Calculated properties

P-4m2 Si3Ge with 7.5×10²⁰ Se atoms/cm³ occupying 2.08% of the Si positions, ordered alloy, periodic array of neutral dopants, site beside 2 Si and 2 Ge, at the undoped r2SCAN lattice, site symmetry mm2, no spin-orbit coupling by HSE06 on r2SCAN geometries (remark: not checked against measurements; another form is close in energy, and other methods may prefer it; its carriers are neither clearly free nor bound) → shift of the valence band edge on doping (aligned at the host's cores) -0.095 eV, spectral weight kept by the valence band edge 97 %, share of the valence band edge on Se 2.0 %, shift of the conduction band edge on doping (aligned at the host's cores) -0.064 eV, spectral weight kept by the conduction band edge 97 %, share of the conduction band edge on Se 2.3 %
P-4m2 GaAlAs2 with 3.4×10²⁰ Cd atoms/cm³ occupying 3.12% of the Al positions, ordered alloy, periodic array of neutral dopants, at the undoped r2SCAN lattice, no spin-orbit coupling by LAK on r2SCAN geometries (remark: not checked against measurements) → shift of the valence band edge on doping (aligned at the host's cores) 0.108 eV, spectral weight kept by the valence band edge 80 %, share of the valence band edge on Cd 4.2 %, shift of the conduction band edge on doping (aligned at the host's cores) 0.018 eV, spectral weight kept by the conduction band edge 99 %, share of the conduction band edge on Cd 0.1 %
4H-SiC (P63mc) with Ti on 6.25% of the C sites (3.0×10²¹ cm⁻³), periodic array of neutral dopants, site beside 4 Si (quasi-cubic), at the undoped r2SCAN lattice, site symmetry m, no spin-orbit coupling by r2SCAN (remark: not checked against measurements; the structure may be peculiar to so small a cell) → shift of the valence band edge on doping (aligned at the host's cores) -0.270 eV, spectral weight kept by the valence band edge 72 %, share of the valence band edge on Ti 2.6 %
4H-SiC (space group P6₃mc) in which Cd replaces 2.78% of the C atoms (1.3×10²¹ cm⁻³), periodic array of neutral dopants, site beside 4 Si (hexagonal), at the undoped r2SCAN lattice, site symmetry 3m, no spin-orbit coupling by r2SCAN (remark: not checked against measurements; another form is close in energy, and other methods may prefer it) → shift of the valence band edge on doping (aligned at the host's cores) -0.154 eV, spectral weight kept by the valence band edge 83 %, share of the valence band edge on Cd 0.5 %, shift of the conduction band edge on doping (aligned at the host's cores) 0.114 eV, spectral weight kept by the conduction band edge 80 %, share of the conduction band edge on Cd 8.9 %
HfS2 (P-3m1) with V on 2.08% of the Hf sites (3.1×10²⁰ cm⁻³), bulk layered crystal, periodic array of neutral dopants, at the undoped r2SCAN+rVV10 lattice, no spin-orbit coupling by r2SCAN on r2SCAN+rVV10 geometries (remark: not checked against measurements) → shift of the valence band edge on doping (aligned at the host's cores) 0.009 eV, spectral weight kept by the valence band edge 100 %, share of the valence band edge on V 0.1 %, spin splitting of the valence band edge (minority minus majority) -0.002 eV, shift of the conduction band edge on doping (aligned at the host's cores) 0.025 eV, spectral weight kept by the conduction band edge 80 %
heavily doped CdTe (F-43m) with 3.12% substitution of Te by As ([As] = 4.5×10²⁰ cm⁻³), periodic array of neutral dopants, at the undoped r2SCAN+rVV10 lattice, no spin-orbit coupling by r2SCAN (remark: not checked against measurements) → shift of the valence band edge on doping (aligned at the host's cores) 0.075 eV, spectral weight kept by the valence band edge 95 %, share of the valence band edge on As 5.3 %, shift of the conduction band edge on doping (aligned at the host's cores) 0.018 eV, spectral weight kept by the conduction band edge 100 %, share of the conduction band edge on As 1.5 %
heavily doped AlSb (F-43m) with 1.56% substitution of Al by Zn ([Zn] = 2.7×10²⁰ cm⁻³), periodic array of neutral dopants, at the undoped r2SCAN+rVV10 lattice, no spin-orbit coupling by LAK on r2SCAN geometries (remark: not checked against measurements) → shift of the valence band edge on doping (aligned at the host's cores) 0.063 eV, spectral weight kept by the valence band edge 94 %, share of the valence band edge on Zn 1.4 %, shift of the conduction band edge on doping (aligned at the host's cores) 0.025 eV, spectral weight kept by the conduction band edge 99 %, share of the conduction band edge on Zn 0.4 %
In2O3 (cubic, Ia-3) with 6.25% Pb occupancy of the In sublattice (1.9×10²¹ cm⁻³), periodic array of neutral dopants, site beside 6 O, at the undoped r2SCAN lattice, site symmetry 2, no spin-orbit coupling by LAK on r2SCAN geometries (remark: not checked against measurements; another form is close in energy, and other methods may prefer it; its carriers are neither clearly free nor bound) → shift of the valence band edge on doping (aligned at the host's cores) -0.039 eV, spectral weight kept by the valence band edge 99 %, share of the valence band edge on Pb 0.4 %, spin splitting of the valence band edge (minority minus majority) 0.033 eV